First-principles data

Within HSE06 hybrid DFT, Ba$_4$Si$_2$SeS$_7$ (P1) (remark: doubtful: it includes the strain energy of another functional's geometry) is found to have an energy of mixing from Ba2SiSe4 and Ba2SiS4 in the P21/m structure of 7.870 meV/atom.